Computed values

rev-vdW-DF2 gives RhKSe₂ [R-3m, #166] an E_form of -0.73 eV/atom. GGA-PBEsol gives SnIn₂SrO₆ [R3, #146] a bulk modulus of 140 GPa. GGA-PBEsol gives PbSrP [P4/nmm, #129] an average DOS within approximately ±0.2 eV of the Fermi level of 0.262 states/eV per atom. PBEsol+SOC gives Ga₃Co₄Fe [P4/mmm, #123] an average DOS within approximately ±0.2 eV of the Fermi level of 0.529 states/eV per atom, a maximum atom-resolved spin moment of 2.762 μB and a highest atom-resolved orbital moment mL in absolute value of 0.051 μB. GGA-PBEsol gives AlRu₆Si [P4/mmm, #123] a V/N of 13.3 Å3/atom. TM predicts that AlGa₂Ir₃ [P4/mmm, #123] (remark: doubtful: the cell isn't fully relaxed) has an average DOS within approximately ±0.2 eV of the Fermi level of 0.361 states/eV per atom. GGA-PBEsol predicts that NH₄At [Imm2, #44] ((001) in-plane biaxial strain of -2%) (remark: doubtful: two programs disagree under PBEsol) has a frequency of the lowest Γ-point optical mode (negative values denote imaginary frequencies) of -73.53 cm-1. GGA-PBEsol gives SnHfGe₂O₈ [C2/m, #12] a mh* (harmonic average over directions) of 1.518 m_0, a GH of 109.0 GPa, a VRH-averaged elastic modulus E of 280.5 GPa, a Poisson's ratio νH in the Hill approximation of 0.286 and a polycrystalline P-wave velocity of 7.084 km/s. LDA gives SnSi4C3Ge2 [Cm] (remark: doubtful: it includes the strain energy of another functional's geometry) an E_form of 0.25 eV/atom. GGA-PBEsol predicts that Ga₂AgAu₂Sc [P-3m1, #164] has an in-plane ρλ product of 10.73 10⁻¹⁶ Ω m², a c-axis resistivity–mean free path product of 10.24 10⁻¹⁶ Ω m², a Poisson's ratio νH in the Hill approximation of 0.364, a polycrystalline P-wave velocity of 3.811 km/s, an aggregate shear-wave velocity VS of 1.763 km/s and a ΘD (elastic) of 229.2 K. HSE06 gives Ta₂Si [I4/mcm, #140] ((110) in-plane biaxial strain of -1.2%) a V/N of 15.8 Å3/atom. HSEsol gives ZnBaGe [P6₃/mmc, #194] ((0001) biaxial strain, ε∥ = +2.4%, ε⊥ = 0) a computed band-gap energy of 0.00 eV. MACE-MPA-0 (machine-learned potential) predicts that Cu₄SnIn [F-43m, #216] has a polycrystalline P-wave velocity of 3.758 km/s, an aggregate shear-wave velocity VS of 1.811 km/s and a ΘD (elastic) of 242.3 K. LMBJ predicts that Lu4Se5S [Pm] has a mh* (harmonic average over directions) of 1.121 m_0. GGA-PBEsol gives Tl₂CsI₃ [P-3m1, #164] a bulk modulus of 15 GPa. r²SCAN gives In₃Sc₅N₈ [Pmmm, #47] (remark: without LO-TO splitting) a top zone-centre optical mode of 626 cm-1. r²SCAN gives Ru₂TaZr [Fm-3m, #225] a V/N of 16.4 Å3/atom. HISS gives CaLaAu4 [Imm2] a V/N of 23.6 Å3/atom. r²SCAN predicts that Zn5S3SeTe [Imm2] (remark: doubtful) has a mh* (harmonic average over directions) of 0.491 m_0. N12 predicts that TaVIr2O8 [Immm] (+1% biaxial strain in the (001) plane, other dimensions held) has a magnetic moment per atom of 0.00 μ_B/atom. r²SCAN predicts that MoAl [Cm] has an average DOS within approximately ±0.2 eV of the Fermi level of 0.650 states/eV per atom, a direction-averaged Drude plasma frequency of 2.888 eV and a direction-averaged resistivity scaling figure of merit (ρ0λ) of 15.82 10⁻¹⁶ Ω m². r²SCAN predicts that Sc3Co2Ga [P4/mmm] (-3.6% uniaxial strain along [001]) has a magnetic moment per atom of 0.18 μ_B/atom. GGA-PBEsol predicts that PbAgP [R3m, #160] has a bulk modulus of 41 GPa. r²SCAN gives Li2Sr2PAs [P-6m2] (on the lattice of Li2Ba2PAs) a ⟨dNN⟩ of 2.895 Å and a mean Sr-site bond distance (CN = 12) of 3.432 Å.